Computed values

the trigonal GeO2(10-11)/Li3NbO4(110) interface was studied in r²SCAN+rVV10 with HSE06 band edges, where its valence offset (film less substrate) equals -1.19 eV and its conduction offset (film less substrate) equals -1.24 eV. Within r²SCAN, the (221) face of Heusler Cu2HfAl in Fm-3m is found to have a surface energy of 2.02 J/m2. Within r²SCAN+rVV10, a CaCd2P2(0001)/hexagonal CdSe(10-10) stack is found to have a work of separation of 0.846 J/m², a shortest distance across of 2.66 Å and an interface dipole of -1.33 eV. Within r²SCAN+rVV10 with HSE06 band edges, the CaAgP(10-10)/CaZn2As2(0001) interface is found to have a valence offset (film less substrate) of 0.668 eV and a conduction offset (film less substrate) of -0.404 eV. Within a dielectric-dependent hybrid + SOC, the β-Al0.75In0.25GaO3/β-(Al0.125Ga0.875)2O3 interface, coherently strained to (−201)-oriented β-Ga2O3 is found to have an electron barrier from the first layer into the second of -0.373 eV, a computed first layer's gap of 5.53 eV and a computed second layer's gap of 5.25 eV. the Ni(111)–tetragonal zirconia-type HfO2(101) interface was studied in r²SCAN+rVV10, where its spacing equals 1.64 Å. Within r²SCAN, the Fe3Ca/ZrO2 interface (remark: a learned potential made the glass; this method failed a lab check: effective work function on HfO₂) is found to have an effective work function of 3.53 eV. Within r²SCAN, Tm6Fe2Cd in Immm (remark: 4f moments left out) is found to have a net moment of 0.25 μB/atom.